Calculated properties

Formula & Case & Theory & Remark & Nuclear quadrupole coupling constant C_Q of ¹⁷O [MHz] \\
\hline
amorphous oxide with a metal composition of In:Ga:Zn = 3:2:1 & O atom (bonded to 3 In; 3.81 Å from the defect) at interstitial H (charge +1; as a hydroxyl; nearest metals Zn at 2.4 Å, Ga at 2.5 Å, Zn at 2.5 Å, In at 2.9 Å and In at 3.1 Å) & HSE06 on r²SCAN geometries & such values missed their lab check; a learned potential made the glass & 4.95 \\